- amorphous InGaZnO₄ quenched at 3 K/ps, Zn atom (neighbours O at 2.01, 2.01, 2.05 and 2.12 Å; nearest metal Ga at 2.68 Å; 2.0 Å from the defect) at an O vacancy (charge +1; the missing O was bonded to 2 Ga and 1 Zn; nearest metals Ga at 1.8 Å, Zn at 2.0 Å, Ga at 2.6 Å, Ga at 3.0 Å and Zn at 3.5 Å): DFT (r2SCAN) (remark: a learned potential made the glass; this form is never the stable one in HSE06) Ns↑ − Ns↓ in the atom's PAW sphere 0.009 electrons, p component of the local spin magnetization in the PAW sphere 0.012 electrons, l = 2 spin population in the atom's PAW augmentation sphere 0.005 electrons